DFT results

* NaYPt6Au2B2 [P6/mmm]: r2SCAN cell volume per atom 16.6 Å³/atom